[MACE-MPA-0 (machine-learned potential)] Sr2Zr3O8 (C2/m), S substituting for O (site 1 of 3), 1 in 16: substitution energy = 3.0 eV
[PBEsol] Ga7P3As2Sb2 (Cm), neutral Sb on the P site (site 2 of 3), vs. pure elements, 42 atoms/cell (remark: doubtful: it relaxed to a cell whose proportions differ from the given one's by over 8%): defect formation energy = 0.5 eV
[r²SCAN+D3(BJ)] L21 TiCu2Al, Nb-for-Cu substitution, substitution level 1/16: density of states within about 0.4 eV of the Fermi level = 0.442 states/eV per atom
[HSE06] Cs4PbGe3Sb4 (Cm): energy of mixing from CsGeSb and CsPbSb in the P63mc structure = 15.33 meV/atom
[rVV10] TaRu3Al2 (P4/mmm), (110) surface, 6.5 Å film: work function = 4.9 eV
[r²SCAN+SOC] BaPd4BiP2 (P4/mmm), neutral Pd on the P site, cell size N_atoms = 32: density of states within about 0.4 eV of the Fermi level = 0.584 states/eV per atom
[GAM] Cd5Sn3Se8 (R-3m), neutral Sn vacancy, cell size N_atoms = 32: density of states within about 0.4 eV of the Fermi level = 0.220 states/eV per atom
[LDA] D03 Fe3Ge, Cu-for-Fe substitution (next to 8 Fe), with 16.7% copper: density of states within about 0.4 eV of the Fermi level = 1.093 states/eV per atom, spin polarisation near the Fermi level = -19.72 %, net spin moment of the cell = 7.143 μB, largest spin moment on one atom = 2.423 μB